Simulation summary

PRhS4 (P-1), electrons in the conduction band | HSE06+SOC | absolute Seebeck coefficient S(T = 600 K) at doping level N = 1e+18 cm⁻³: -680 μV K⁻¹ | absolute Seebeck coefficient S(T = 600 K) at doping level N = 1e+19 cm⁻³: -482 μV K⁻¹ | absolute Seebeck coefficient S(T = 600 K) at doping level N = 1e+20 cm⁻³: -288 μV K⁻¹ | absolute Seebeck coefficient S(T = 600 K) at doping level N = 1e+21 cm⁻³: -123 μV K⁻¹
Zn2Cr3O8 (P63mc) | r2SCAN+U (remark: without LO-TO splitting) | highest phonon wavenumber at q = 0 (without LO–TO splitting): 716 cm^-1
B3Ca4LiN6 (Im-3m), 600 K | r2SCAN | phonon frequency below which 50% of the heat is carried for a grain size of 100 nm: 116 cm^-1 | phonon frequency below which 90% of the heat is carried for a grain size of 100 nm: 234 cm^-1
B2C2Mg (Pnnm) | r2SCAN | energy above the ground-state hull: 0.0 meV per atom | atomization energy per atom: 6.09 eV per atom | density: 2.53 g/cm3
Sn5Y2 (Pmmn) | r2SCAN | r.m.s. amplitude of vibration of yttrium parallel to the a axis at 298 K: 0.086 Å | Y rms displacement from equilibrium along b, ⟨u_b²⟩^(1/2), at 298 K: 0.083 Å | rms displacement of Y along c at 298 K: 0.087 Å | r.m.s. amplitude of vibration of tin parallel to the a axis at 298 K: 0.093 Å | Sn rms displacement from equilibrium along b, ⟨u_b²⟩^(1/2), at 298 K: 0.096 Å | rms displacement of Sn along c at 298 K: 0.104 Å
CaZrSi2O7 (C2), at 600 K | r2SCAN | a-axis lattice thermal conductivity of a single 100 nm grain: 2.1 W m⁻¹ K⁻¹ | b-axis lattice thermal conductivity of a single 100 nm grain: 1.5 W m⁻¹ K⁻¹ | c-axis lattice thermal conductivity of a single 100 nm grain: 2.1 W m⁻¹ K⁻¹
Mg4MnSeTe4 (I-4) | r2SCAN+rVV10 and HSE06 | effective e_33 along the optimum direction: 0.17 C/m2 | largest longitudinal piezoelectric charge coefficient: 4.4 pC/N | largest piezoelectric shear constant d: 7.6 pC/N | magnitude of the hydrostatic piezoelectric strain constant: 0.0 pC/N | largest longitudinal open-circuit electric field per unit uniaxial stress: 66.2 mV m/N | highest electromechanical coupling constant K² (thickness mode): 0.6 %
InMnS4Sc (Imma) | r2SCAN | average phonon frequency: 199 cm^-1 | Debye temperature from the mean phonon frequency: 381 K | maximum phonon gap width Δω_max: 0 cm^-1 | zero-point vibrational energy: 36.9 meV per atom | heat capacity per unit mass at constant volume and 298 K: 0.466 kJ/(kg K)